Q: What does r2SCAN give for Ti at an interstitial site near the interface between (001)-oriented silicon and its SiO2 overlayer in model 2 (1.0 Å into the Si from interface 1, bonded to 3 O + 1 Si at charge +2, bonded to 3 O + 1 Si at charge -1, Fermi level at the VBM of Si, against hcp Ti) (remark: one site in one model; not checked against measurements)?
A: The E^f (q = +1) is -0.49 eV, the E^f (q = 0) is -0.05 eV and the E^f (q = -1) is 0.70 eV.

Q: What does r2SCAN give for an O atom (bonded to 3 In and 1 Zn; 3.01 Å from the defect) at an O vacancy (charge 0; the missing O was bonded to 3 In; nearest metals In at 1.5 Å, In at 2.3 Å, In at 2.8 Å, In at 3.8 Å and In at 3.9 Å) in amorphous 4:1:1 indium-gallium-zinc oxide (remark: such values missed their lab check; a learned potential made the glass; includes a lasting rearrangement of the glass)?
A: The C_Q (e²qQ/h) of ¹⁷O is 2.01 MHz and the quadrupole asymmetry parameter η is 0.07.